DFT results

1. gas-phase reaction XeF2 → XeF + F: PBE0-D3(BJ) r(Xe-F), leaving ligand, reactant geometry 1.975 Å, sum of Wiberg-Mayer bond orders to the leaving ligand 0.47, relaxed force constant of the bond that breaks 301 N/m, net Bader charge on the leaving group in the reactant -0.62 e, electronic dissociation energy with fragments kept at their geometries in the reactant 277 kJ mol⁻¹